Computed values

Compound, Symmetry, System, Functional, Remark, Result
Ag3 F2 S1, "Immm, No. 71", "(010) facet, 4.9 Å film", MS-B86bl, -, D(E) averaged from about 0.2 eV below to about 0.2 eV above EF 0.245 states/eV per atom
Cr1 Nb3, "Fm-3m, No. 225", "(110) facet, 6.7 Å film", HISS, doubtful: it includes the strain energy of another functional's geometry, specific surface energy 2.56 J m-2
Ge1 Ni1 Pd1, "P-62m, No. 189", "(10-10) facet, 16.1 Å film", PBEsol, -, D(E) averaged from about 0.2 eV below to about 0.2 eV above EF 0.361 states/eV per atom
La2Ni4AuSb3, P-4m2, "neutral Ni vacancy (site 1 of 3), 30-atom cell", r2SCAN, -, average outward displacement of the defect's nearest neighbors 0.016 Å; largest displacement of a host atom 0.093 Å
Sc5PAs4, Immm, -, r2SCAN, -, formation energy -1.63 eV/atom
Ti6C2O, P42/mnm, "(001) surface, 4.6 Å film", r2SCAN, -, mean nearest-neighbour (NN) spacing 1.990 Å; z_max − z_min of the slab's atomic positions 3.183 Å; minimum interatomic distance 1.935 Å
SiGeO4, Cmmm, -, SevenNet-l3i5 (machine-learned potential), -, formation energy -2.10 eV/atom
In2 Ir1 Sr1, "Cmcm, No. 63", "(001) facet, 8.0 Å film", r2SCAN, -, workfunction 3.79 eV
Hf2ZrSiC4, P3m1, -, HSE06, -, computed largest Eg near the Fermi energy 1.780 eV; computed E_gap (HOMO-LUMO) 1.780 eV
C2 Si7 Sn1, "Cm, No. 8", "V_Si (q = 0) center (site 2 of 7), 30-atom cell", PBEsol, -, D(E) averaged from about 0.4 eV below to about 0.4 eV above EF 0.157 states/eV per atom
Si3 U1, "Pm-3m, No. 221", -, HSEsol, -, D(E) averaged from about 0.2 eV below to about 0.2 eV above EF 0.501 states/eV per atom; mean Fermi speed 5.837 10⁵ m/s
Ag8Cu, R-3, "(0001) surface, 6.9 Å film", PET-MAD-S 1.6 (machine-learned potential), -, specific surface energy 0.94 J m-2